Computed values

## a-Al2O3 slab with 7.2 surface OH per nm², reaction O-H* + Si3H8 → O-SiH(SiH3)2* + H2, supercell area of 1.11 nm²
r2SCAN+rVV10 results
remark: this method missed its lab check on barriers; a higher saddle may lie on the way; one patch of a glass that a learned potential made; other bonds change too; the slab has a lower form
transition-state level, with the zero of energy at the separated reactants: 0.11 eV